formula & case & theory & remark & harmonic frequency [1/cm] \\
\hline
α-cristobalite SiO2(101) with 4.9 single silanols per nm² & band of the bend of OH bonded to Si (mixed with the Si-O stretch of OH bonded to Si; motion of the slab's own bonds; the higher in wavenumber of 2 such; one mode per cell) at the reacting site after the step O-HfCl3* + H2O2 → O-HfCl2(OOH)* + HCl (earlier: HfCl4 binds at O-H and loses Cl as HCl), 1.6 nm² cell & rev-vdW-DF2 & such values missed their lab check in r2SCAN+rVV10; the product may have lower forms & 951 \\